First-principles data

compound, symmetry, case, method, remark, result
"O-deficient, Na-doped monoclinic ZrO₂ (P21/c), 6.25% of cation sites holding Na and 4.69% of O sites empty for charge neutrality", -, "σ = 0, single SQS configuration, Zr₃₀Na₂O₆₁", LDA, not checked against measurements, energy relative to the polar orthorhombic Pca2_1 phase -44.2 meV per formula unit
"breaking of the Si-N bond in a cluster model of SiCN, SiF₃-NHCH₃, on reaction with HF in the aqueous phase", -, "plus 3 explicit H2O, etchant conc. 1 M, proceeding associatively on a path other than the lowest found", r2SCAN-D4/SMD//B3LYP-D4, "this method missed its lab check; rough, as a constrained structure stands in for a saddle; ωB97M-V's Si-N barriers are far below those from measured etch rates", Gibbs energy of activation at 25 °C taken as the largest increase from the reactants or any preceding minimum 72.1 kJ/mol
wurtzite BeO, P63mc, "interstitial H, net spin 1 μB at charge 0 and 0 μB at charge -1", DD-r2SCAN + one-dimensional multiphonon theory with HSE06 coupling, "one charge is never the lowest (negative U); such values missed their lab check badly, and real capture can be far faster", "electron capture cross-section σ_n at room temperature via direct multiphonon emission, defect charge q = 0 before capture 1.4e-20 cm²"
non-crystalline Al₂O₃ layer over a non-crystalline In₃GaZn₂O₈ underlayer, -, Al atom (bonded to 3 O at 1.75 to 1.81 Å and 1 In at 2.89 Å; 1.6 Å from the defect's centre; 0.3 Å into the amorphous Al2O3 from the interface) at an O vacancy (charge 0; 0.6 Å into the amorphous In3GaZn2O8 from the interface) in a stack, r2SCAN ΔSCF on HSE06 geometries, atoms' shifts narrowly missed their lab check; one small model of the interface; the frozen core made Al's shifts 12% off in test molecules, Al 2p core-level shift relative to the same atom in the defect-free structure -0.34 eV
the second transition state in the aqueous cleavage of the In-N bond of InF2(H2O)-NHIn(OH)2(H2O) (a cluster model of InN) by H3PO4, -, "3 further explicit waters, etchant at 1 mol/L, a path on which the metal first binds the new group; at this point: In-N breaks and H transfer", ωB97M-V/SMD//B3LYP-D4, -, Wiberg bond index of the In–N bond to the leaving group 0.10; IAO atomic charge at the In centre 1.64 e; IAO partial charge of the leaving nitrogen atom -1.01 e
H-covered GaN(0001) surface, -, "reaction B(C2H5)3(g) + H* → B(C2H5)2* + C2H6(g) (exchange with a surface group; the molecule's C atom bonds to the surface group's H atom, and the rest of the molecule stays on the surface) at a surface Ga atom, θ(H) = 3/4, in-plane cell area 1.05 nm²", r2SCAN+rVV10, not checked against measurements; a lower path may exist, energy barrier measured from the adsorbed state 1.67 eV; energy of the transition state above the separated reactants 0.99 eV; reverse activation barrier measured from the adsorbed final state 1.22 eV; overall energy barrier including desorption (largest rise from any state to a later one) 1.67 eV
zinc telluride, -, interstitial Mn atom (Mnᵢ), DD-RSH-CAM, the guest may have taken a host atom's site, "nearest-neighbour Mn–Zn distance, charge state +1 2.66 Å; nearest-neighbour Mn–Zn distance, charge state 0 2.61 Å"
Cl diffusion along the (101̄2)[12̄10] symmetric tilt grain boundary in hcp Ru, -, -, PBEsol, the same calculation in r2SCAN missed its lab check, "ΔE_sub of Cl relative to the most stable Cl state there 0.00 eV; energy of the Cl–vacancy pair on the Ru lattice sites above the Cl ground-state configuration there 0.95 eV; relative energy of the Cl interstitial or interstitialcy, referenced to the most stable Cl state there 1.07 eV"
amorphous gallium zinc oxide with an atomic Ga:Zn ratio of 2:1, -, "O atom (bonded to 3 Ga; 2.66 Å from the defect) at an O vacancy holding one H (charge +1; as H on metal; the missing O was bonded to 2 Ga and 1 Zn; nearest metals Ga at 2.1 Å, Zn at 2.4 Å, Ga at 2.5 Å, Ga at 2.6 Å and Zn at 3.2 Å)", r²SCAN, "not checked against measurements; a learned potential made the glass; without the cell's charged background, about 0.2 eV higher per unit of positive charge; with the core hole its sign may differ", initial-state ΔBE(O 1s) vs. the O mean in the defect-free film 0.94 eV; initial-state O 1s core-level binding energy shift relative to the same atom in the defect-free structure 0.48 eV
wurtzite ZnO doped with 25% Ca on the cation sites, -, "(0001) film, in-plane biaxial strain +2%, a single quasi-random Zn₃₆Ca₁₂O₄₈ configuration", r2SCAN+rVV10, -, density 4.823 g/cc; effective polar phonon frequency normal to the c axis 380 cm⁻¹; effective polar phonon frequency parallel to c 314 cm⁻¹
"HBr on OH/H-terminated AlN(101̄0), one OH per top Al and one H per top N", -, associative (non-dissociative) adsorption at 1.08 nm⁻², r2SCAN+rVV10, "the surface is metastable, as it has a lower form; at best metastable, as a reacted form is lower in r2SCAN+rVV10", "Q_Bader(adsorbate), net 0.01 e; vacuum level shift ΔE_vac due to adsorption -0.13 eV"
bixbyite diindium trioxide, -, "Ga–Mo defect pair (Ga_In–Mo_In), most stable configuration of each charge state", DD-r2SCAN, its two charges lie on unlike sites or axes; not checked against measurements, "(2+/+) defect level above the top of the valence band 2.74 eV; dε(+2/+1)/dP, referenced to the VBM -9 meV/GPa; rate of change with pressure of E_C − E_T for the (+2/+1) level 45 meV/GPa"
amorphous indium gallium oxide with an atomic In:Ga ratio of 1:1, -, "O atom (bonded to 2 In and 2 Ga; 3.81 Å from the defect) at interstitial H (charge -1; as H on metal; nearest metals Ga at 1.6 Å, In at 2.0 Å, Ga at 2.7 Å, In at 2.7 Å and Ga at 3.3 Å)", HSE06 on r2SCAN geometries, such values missed their lab check; a learned potential made the glass; usually not the lowest form at this charge, C_Q(¹⁷O) 3.84 MHz
"GaAs(110), with one OH on each top Ga and one H on each top As", -, "reaction O-H* + WF6 → O-WF5* + HF (first ligand exchange), 1.35 nm² cell", transition-state theory on HSE06-D3(BJ)//r2SCAN+rVV10, r2SCAN+rVV10 missed its lab check on barriers, log10 of the rate coefficient in s⁻¹ for crossing the barrier out of the adsorbed state at 400 °C 6.5
amorphous In-Ga-Zn oxide (In:Ga:Zn = 4:1:1), -, "O atom (neighbours In at 2.03 Å (which has 5 O), In at 2.12 Å (5 O), In at 2.16 Å (5 O); 2.71 Å from the defect) at an O vacancy holding one H (charge +1; as H on metal; the missing O was bonded to 3 In; nearest metals In at 2.1 Å, In at 2.3 Å, In at 2.5 Å, In at 3.1 Å and In at 3.2 Å)", LAK ΔSCF on r2SCAN geometries, "not checked against measurements; a learned potential made the glass; without the cell's charged background, about 0.2 eV higher per unit of positive charge", O 1s core-level binding energy shift relative to the O average in the defect-free film -0.46 eV
"bare Si(100), with buckled dimers (p(2×2))", -, "band of the antisymmetric deformation of CH3 bonded to N (mixed with the bend of CH bonded to two C and Hf; 12 modes per cell) at the reacting site after the step HfCp(NMe2)3 → Hf(C5H5)(NMe2)2* + NMe2*, 1.2 nm² cell", PBEsol, "not checked against measurements; the product may have lower forms; rough, from few k-points", "integrated IR absorption intensity per cell, summed over both in-plane polarisations 140 km/mol"